Computed values

monoclinic Ba$_2$GeO$_2$Te$_2$ (P2$_1$/m, #11), (0 1 0) face, d$_{slab}$ = 12.8 Å; GGA-PBEsol; ionization energy 5.05 eV
Zn2GeSiN4 (I-42m); LDA; calculated widest band gap in the vicinity of the Fermi level 1.982 eV; calculated E$_{gap}$ (HOMO-LUMO) 1.982 eV
PbN₃Cl (P2₁/m, monoclinic), chlorine-site sulfur (SCl), substitution level 1/6; optB88-vdW (remark: doubtful: the moment doesn't fit the electron count, so bands are partly filled on this k-mesh); total spin moment per cell 0.687 μ_B; maximum local spin moment 0.151 μ_B
TiRh2Pd (P4/mmm), neutral Ti vacancy, 32-atom cell, from the pure elements; HSE (remark: doubtful: it includes the strain energy of another functional's geometry); ΔE$_f$ 4.98 eV